First-principles data

At the rev-vdW-DF2 level, the elementary step HCOOH* → HCOO* + H* on Cl-covered Ir(111) with 7.8 preadsorbed Cl atoms per nm² (slab cell with a surface area of 1.03 nm²) (remark: this method missed its lab check on clean surfaces' barriers; the search may have missed a lower arrangement of the layer) shows an activation barrier from the adsorbed reactant of 1.01 eV, a reverse activation barrier from the separately adsorbed products of 0.87 eV and an energy of the transition state relative to the gas-phase reactant of 0.72 eV.

At the RPBE//rev-vdW-DF2 level, the reaction H2O* → OH* + H* on Si-terminated HfSi(210) (axes b < c < a) shows an activation barrier from the adsorbed reactant of 0.61 eV and an energy of the transition state relative to the gas-phase reactant of 0.02 eV.

At the rev-vdW-DF2 level, the reaction Al(EtCp)(CH3)* → Al(CH3)* + (EtCp)* on Al/Ru-terminated RuAl(110) (remark: this method missed its lab check; an adsorbate's ring lies on the surface, and has nearly left its metal) shows an activation barrier from the adsorbed reactant of 0.07 eV.

According to r2SCAN+rVV10//rev-vdW-DF2, the AlCl2I* → AlCl2* + I* step on Al-terminated D0₂₃-ZrAl3(110) (remark: the same calculation in rev-vdW-DF2 missed its lab check; the saddle is mainly another motion than the bond's breaking) has an activation barrier from the adsorbed reactant of 0.05 eV and an energy of the transition state relative to the gas-phase reactant of -2.41 eV.